DFT results

compound  space group  case  theory  remark  result  observed
CdHg2Zn2Se5  R3m, No. 160  +3.6% biaxial strain in the (0001) plane, other dimensions held  HISS+SOC  -  computed VBM–CBM gap 0.91 eV  -
ordered ZnS0.6Se0.4  R-3m, No. 166  -  HSE06  -  computed VBM–CBM gap 0.00 eV  -
Sc2PN  P4/mmm, No. 123  at 3 GPa  r²SCAN  -  change in cell volume -2.178 %  -
LaMnFeSn2  I-4m2  -  PET-OMat-S (machine-learned potential)  not the ground state  ΔEf -0.22 eV/atom  -
AgAuTlBiCl6  R3, No. 146  -  r²SCAN  -  volume per atom 29.1 A^3/atom  -
TaRh  Pmma  -  r²SCAN  -  lowest optical phonon frequency at Γ (imaginary shown as negative) 12.91 1/cm  -
α-lithium oxide  -  +4.5% uniaxial strain along [111], other dimensions held  rigid-ion Morse (force field)  -  strain energy per atom 10.22 meV per atom; uniaxial stress (tension positive) 8.354 GPa  -
CaAu2In  P4/mmm, No. 123  -  AM05  -  computed VBM–CBM gap 0.00 eV  -
CoAgSn2  P-3m1  -  r²SCAN  -  e-ph resistivity at room temperature (I ∥ ab) 10.65 micro-ohm cm; phonon resistivity ρph parallel to c at room temperature 60.95 micro-ohm cm; electron-phonon coupling constant λ 0.415; 300 K electron mean free path 7.417 nm  -
calcium oxide  -  +3.6% shear strain between [110] and [001]  r²SCAN  -  computed VBM–CBM gap 4.13 eV  unstrained CaO (NaCl type, Fm-3m): band gap = 7.0 eV (approximate value)
chalcopyrite zinc silicon phosphide  I-42d, No. 122  -2% uniaxial strain along [110]  r²SCAN  -  lowest optical phonon frequency at Γ (imaginary shown as negative) 108.4 1/cm; relative permittivity εr (electronic contribution, averaged over directions) 9.518; zero-frequency electronic refractive index (directional average) 3.085  unstrained ZnSiP2 (I-42d): electronic permittivity = 9.6 (in the basal plane), refractive index = 3.06 (at 900 nm, in the basal plane, 300 K)
vanadium monoxide  P4/nmm, No. 129  -  HSEsol  -  computed VBM–CBM gap 0.00 eV  -
NaBrF2  P6_3/mmc, No. 194  at 12 GPa  GW (G₀W₀@r²SCAN)  -  computed VBM–CBM gap 4.55 eV  -
W2AlGaS8  Cm  +2.25% shear strain between [010] and [100]  r²SCAN  -  average nearest-neighbor distance ⟨dNN⟩ 2.319 Å; d_min(Ga–first shell) 2.314 Å; maximum distance from Ga to its first-shell neighbors 2.456 Å  -
TaMnRh2  P4/mmm, No. 123  -  HSE06  doubtful: it relaxed to a cell whose proportions differ from the given one's by over 8%  average DOS within approximately ±0.4 eV of the Fermi level 0.355 states/eV per atom; spin polarization near the Fermi level -67.51 %; largest atomic spin magnetic moment 4.158 Bohr magnetons  -
KAuSe  Pnma  -  r²SCAN+SOC  -  computed VBM–CBM gap 2.10 eV  -
Cs2KIrO6  Fm-3m, No. 225  -  PBEsol0  -  computed direct band gap 2.221 eV  -
RbY2InS4  P-6m2, No. 187  +1% biaxial strain in the (11-20) plane  PBEsol  -  strain energy per atom 1.490 meV per atom; average in-plane stress (tensile positive) 0.931 GPa  -
ScGa2Zr3N6  C2/m  -  r²SCAN  -  computed VBM–CBM gap 0.00 eV  -
LaInAl  P6_3/mmc, No. 194  -  vdW-DF-cx  -  volume per atom 25.7 A^3/atom  -
Ti2AlAg  P4/mmm, No. 123  -  LDA  -  volume per atom 15.5 A^3/atom  -
Sc4Zr  I4/m  -  SevenNet-l3i5 (machine-learned potential)  -  stiffness matrix element C44 30.97 GPa; ν_VRH 0.325; polycrystalline longitudinal elastic wave velocity vl 5.137 km s⁻¹; transverse elastic wave velocity in the polycrystal 2.616 km s⁻¹; elastic-constant Debye temperature TD 302.4 K  -
In2GaSe3  C2/m, No. 12  -  PET-OMat-S+D3(BJ) (machine-learned potential)  -  volume per atom 27.5 A^3/atom  -
Ti3Cu  Immm, No. 71  -  WC  -  average DOS within approximately ±0.2 eV of the Fermi level 1.608 states/eV per atom; average Fermi velocity 1.921 10⁵ m/s  -
RbInPH  P6_3mc, No. 186  -  PBEsol  without LO-TO splitting  top zone-centre optical mode 1500 1/cm  -
PdCu3  P6_3/mmc, No. 194  -  r²SCAN  -  average DOS within approximately ±0.2 eV of the Fermi level 0.323 states/eV per atom  -
Ca2HgO3  R-3m, No. 166  -  revTPSS  doubtful: it includes the strain energy of another functional's geometry  ΔEf -2.15 eV/atom  -
ZrTi3S8  R-3m  -  WC  -  ΔEf -1.51 eV/atom  -
CaMgZnAl  F-43m, No. 216  at 6 GPa  r²SCAN  -  lattice parameter a 6.721 Å; density 3.429 g/cm3; average nearest-neighbor distance ⟨dNN⟩ 2.910 Å; d_min(Zn–first shell) 2.910 Å; maximum distance from Zn to its first-shell neighbors 2.910 Å; change in cell volume -9.979 %  -
Zn2PdNi  P4/mmm  -  HISS  -  isotropic shear modulus μ (Hill approximation) 74.90 GPa; isotropic Young's modulus in the Voigt–Reuss–Hill (VRH) scheme 193.4 GPa; stiffness matrix element C11 239.4 GPa; stiffness matrix element C12 93.02 GPa; stiffness matrix element C13 127.8 GPa; stiffness matrix element C33 213.7 GPa  -
BaZrAs2  P6_3/mmc, No. 194  -  optB88-vdW  -  lowest optical phonon frequency at Γ (imaginary shown as negative) 57.92 1/cm  -
CdZn2HgSe3Te  Cm, No. 8  -  HSE06  -  computed VBM–CBM gap 0.80 eV  -